Calculated properties

| Formula | Symmetry | Case | measured | Theory | Remark | Result |
|---|---|---|---|---|---|---|
| K2BeO2 | P2_1/c, no. 14 | - | - | r2SCAN+rVV10 | - | volume 16 Å³/atom |
| SrMg2F6 | P-31m | - | - | hybrid DFT (HSE06) | - | theoretical band gap 9.4 eV |
| SrS3 | Aea2, no. 41 | - | - | DFT (r2SCAN) | - | energy of formation -1.2 eV/atom |
| ScPdSn | P-62c, no. 190 | - | - | DFT (r2SCAN) | - | net moment 0.0 μB/atom |
| russellite Bi2WO6 | - | - | - | DFT (r2SCAN) | - | electronic permittivity 5.69; lowest optical vibration at Γ 36 cm⁻¹; highest vibration at Γ, with the longitudinal shift 985 cm⁻¹; mean frequency of the polar vibrations 80 cm⁻¹ |
| Zr3SnO8 | P2, no. 3 | - | - | DFT (r2SCAN) | - | density 5.85 g/cm³; energy above competing phases 46 meV/atom; cohesive energy 6.82 eV/atom |
| MgPH | C2, no. 5 | - | - | hybrid DFT (HSE06) | - | theoretical least direct gap 3.34 eV |
| wolframite-type InVO4 | - | ISPIN = 1 | InVO4 (phase not stated): density 4.61 g/cm³ (crystalline phase) | r2SCAN+rVV10 | - | density 5.85 g/cm³; cohesive energy 5.45 eV/atom |
| Rb4HCl2 | R-3m | - | - | DFT (r2SCAN) | - | width of the clear window above the lowest plasmon 3.20 eV; width of the hyperbolic range of photon energy 1.03 eV; chroma C* 55; lightness L* 47; redness a* 1; yellowness b* 55 |
| BaMg2Se2S | Cmc2_1, no. 36 | - | - | DFT (r2SCAN) | - | electronic permittivity 4.11; lowest optical vibration at Γ 28 cm⁻¹; highest vibration at Γ, with the longitudinal shift 381 cm⁻¹; mean frequency of the polar vibrations 96 cm⁻¹ |
| Li2Zn2Ga3P5 | I-4m2 | - | - | r2SCAN+rVV10 | - | theoretical band gap 1.3 eV |
| Na2BaZrS4 | I-42d | - | - | DFT (r2SCAN) | - | density 3.21 g/cm³; energy above competing phases 66 meV/atom; cohesive energy 4.54 eV/atom |
| BiPtBr | P4/nmm | - | - | r2SCAN+D4 | - | volume 25 Å³/atom |
| ordered K0.75Li0.25I | R3m, no. 160 | - | - | r2SCAN+rVV10 | - | static permittivity 5 |
| Ba2NiZrO6 | Fm-3m, no. 225 | - | - | DFT (r2SCAN) | - | density 6.69 g/cm³; energy above competing phases 109 meV/atom; cohesive energy 5.81 eV/atom |
| BiAsSe3 | R3m, no. 160 | - | - | r2SCAN+rVV10 | - | volume 26 Å³/atom |
| MnNiAs2 | P-3m1, no. 164 | - | - | DFT (r2SCAN) | - | root-mean-square Fermi velocity 5.09 10⁵ m/s |
| GaTeCl | P1, no. 1 | - | GaTeCl (phase not stated): density 4.17 g/cm³ | r2SCAN+D4 | - | density 4.34 g/cm³; energy above competing phases 18 meV/atom |
| SrPd2In2 | I4/mmm, no. 139 | wavelength: 633, thickness: 10 | - | DFT (PBEsol) | - | chroma C* 27; share of sunlight that a flat surface absorbs 32 %; share of daylight that a film 10 nm thick passes 53 %; width of the hyperbolic range of photon energy 0.00 eV |
| TbPd2Ge2 | I4/mmm, no. 139 | - | - | DFT (r2SCAN) | - | volume 18 Å³/atom |
| Ge2SCl2 | Cmcm, no. 63 | - | - | DFT (r2SCAN) | - | net moment 0.0 μB/atom |
| AgRhS2 | P-31m, no. 162 | - | - | DFT (r2SCAN) | - | density 6.12 g/cm³; energy above competing phases 36 meV/atom; cohesive energy 3.98 eV/atom |
| ordered K0.75Na0.25F | Pm-3m, no. 221 | - | - | DFT (r2SCAN) | - | net moment 0.0 μB/atom |
| Rb2Cr3Se4 | Cm | - | - | DFT (r2SCAN) | the magnetic order is undecided | largest atomic moment 3.35 μB; magnetisation 0.00 T; lead of parallel spins over the best other order -132 meV per magnetic atom |